Simulation summary

With DFT-PBEsol, we obtain for the (110) surface of RuIrCo3 (I4mm) (5.5 Å film) a γ_surf of 3.09 J/m^2. Calculations on the (100) surface of TiPdSi2 (Pmn21) (7.8 Å film) with DFT-PBEsol yield a workfunction of 4.48 eV. Calculations on ScInAlN3 (I4mm) with HSE03 yield a calculated band gap E_g of 1.79 eV. Calculations on tetragonal Ba4Sr(100) surface (#87) (16.2 Å film) with DFT-PBE yield a workfunction of 2.34 eV. Calculations on Ag substituting for Au in PdAu (R-3m) (1 in 16) with DFT-PBEsol yield an a of 2.820 Å, a cell length c of 13.69 Å, an average distance from the dopant site to its 12 nearest neighbors of 2.807 Å and a ΔV/V (per-atom volumes) of -0.111 %. Calculations on cubic La3ZnO4 (#215) with DFT (r2SCAN) yield a theoretical density of 5.037 g/cm3, a mean distance to the closest neighbouring atom of 2.404 Å, an a of 5.646 Å, a mean Zn–neighbor distance (4 nearest neighbors) of 2.893 Å and a mean La–neighbor distance (4 nearest neighbors) of 2.334 Å. With DFT (r2SCAN), we obtain for IrCo2Ga3 (P4/mmm) an average DOS within approximately ±0.4 eV of the Fermi level of 0.342 states/eV per atom, a DOS spin polarization near E_F of 23.00 % and a largest on-site spin moment of 0.670 μ_B. Calculations on the (010) surface of Si4CGe3 (Cm) (9.2 Å film) with r2SCAN+D3(BJ)-ATM yield a workfunction of 4.84 eV. With rev-vdW-DF2, we obtain for a neutral Te vacancy (site 3 of 3) in trigonal WMoSeTe3 (#156) (24-atom cell, from the pure elements) a formation energy E_f of 2.48 eV. With DFT-PBE, we obtain for a Zn-for-B substitution in rhombohedral CdB2ZrO6 (#148) (1 in 8) an a of 5.002 Å, a cell length c of 15.96 Å, an average distance from the dopant site to its 3 nearest neighbors of 1.918 Å and a ΔV/V (per-atom volumes) of 1.558 %. With DFT-PBEsol, we obtain for hexagonal WP (#187) an a of 3.214 Å and a cell length c of 3.192 Å. With DFT-PBE, we obtain for tetragonal GeSiO4 (#109) (remark: doubtful: it includes the strain energy of another functional's geometry) an enthalpy of formation of -1.94 eV atom⁻¹.